Calculated properties

At the RPBE + transition-state theory with a kT/h prefactor level, a threefold-coordinated Si with two O and one Si neighbours and an unpaired dangling bond, near the SiO₂/Si(111) interface (1.4 Å into the amorphous SiO2 from interface 1, total charge 0, reaction: Si-H + H2O → Si-OH + H2) (remark: one path at one site in one model; not checked against measurements) shows a lg(k_f/s⁻¹), ZPE-corrected, at 125 °C of -5.2, a lg(k_f/s⁻¹), ZPE-corrected, at 400 °C of 2.4, a log10 k_r (s⁻¹, ZPE-corrected, T = 125 °C) of -11.7 and a log10 k_r (s⁻¹, ZPE-corrected, T = 400 °C) of -1.4.